Simulation summary

Calculations on SiH$_{2}$I$_{2}$ adsorbed on the (100) face of CoSi terminated by both cobalt and silicon and already bearing 13.7 silicon adatoms per square nanometer (A = 1.17 nm²) with optB88-vdW//rev-vdW-DF2 (remark: the same calculation in rev-vdW-DF2 missed its lab check on clean surfaces; an adsorbate has partly split; an adsorbed state may be short-lived; it may split as it lands; it binds differently on the clean surface) yield a coverage-induced change in adsorption energy from the clean surface (positive if weaker) of 1.68 eV.
Calculations on an O atom (bonded to 2 In, 1 Ga and 1 Zn; 2.76 Å from the defect) at an O vacancy (charge 0; the missing O was bonded to 1 In and 2 Ga; nearest metals Ga at 1.1 Å, Ga at 1.7 Å, In at 2.6 Å, In at 3.0 Å and Zn at 3.3 Å) in amorphous mixed oxide of indium, gallium and zinc in the atomic proportions 2:1:1 with DFT (r2SCAN) (remark: such values missed their lab check; a learned potential made the glass; the sign means little, as η is near 1) yield a ¹⁷O quadrupole coupling C_Q (eQV_zz/h) of -3.35 MHz and an electric-field-gradient (EFG) asymmetry η of 0.94.
With ωB97M-V/C-PCM//B3LYP-D4 with no outer waters, we obtain for the aqueous equilibrium [Hf(C6H4O2)(OH)2(H2O)2] + C6H6O2 ⇌ [Hf(C6H4O2)2(H2O)3] + H2O (ligand, in any protonation state: catecholate) (remark: not checked against measurements, and ωB97M-V/SMD's mean absolute error on binding constants is 9.3 log units) a base-10 logarithm of the equilibrium constant at 25 °C of 2.5.
With DFT (PBEsol), we obtain for niobium cluster containing 4 atoms, supported on molybdenum(110) (lowest total energy among the structures sampled, no cluster-surface reaction) (remark: the same calculation in r2SCAN+rVV10 missed its lab check) an energy gain per atom on clustering of isolated adatoms (positive if clustering is favorable) of 0.61 eV, an energy to remove one atom from the cluster as an isolated adatom of 1.05 eV, an excess energy per atom relative to the bulk metal of 0.25 eV and a binding energy relative to separate adsorbed clusters of 2 and 2 atoms (positive if bound) of 1.19 eV.